First-principles data

- Er2Si2O7 [C2/m]: HISS calculated E_g 7.20 eV
- Ti3WAl2C2 [P3m1], Ti-site Zr (site 2 of 3), substitution level 1/12: DFT (r2SCAN) substitution energy E_sub 0.48 eV